DFT results

the reaction PtF6* → PtF5* + F* on Si-terminated PtSi(011) (axes b < a < c) precovered with 2.5 H per nm², 1.58 nm² cell by rev-vdW-DF2 (remark: further bonds break past the saddle) → TS Pt···F distance (bond cleavage) 2.36 Å, TS imaginary mode frequency with a frozen slab (absolute value) 85 cm⁻¹, q_ads(TS), net Bader charge -2.04 e, ΔE_ZPE‡ for the forward reaction -0.02 eV